Calculated properties

Compound; System; Functional; Remark; Result
Ru(dmbd)(CO)2* on a-Al2O3 (7.2 OH per nm²), formed via Ru(dmbd)(CO)3 → Ru(dmbd)(CO)2* + CO; reaction Ru(dmbd)(CO)2* + H2 → RuH(CO)2(dmbd·H)*, cell footprint 1.11 nm²; HSE06-D3(BJ)//r2SCAN+rVV10; "not checked against measurements; one patch of a glass that a learned potential made; the slab has a lower form"; adsorbed-product state energy with respect to the isolated reactants -0.35 eV
GaN (wurtzite), Zr content 18.8% of cation sites, compensating cation vacancies 6.25% of cation sites; zero stress, one Ga36Zr9N48 special quasirandom structure (SQS), single-domain; DFT-PBEsol; not checked against measurements; "piezoelectric stress constant e33 0.78 C/m²; piezoelectric stress constant e31 -0.16 C/m²; piezoelectric stress constant e15 -0.37 C/m²; e31,f -0.43 C/m²"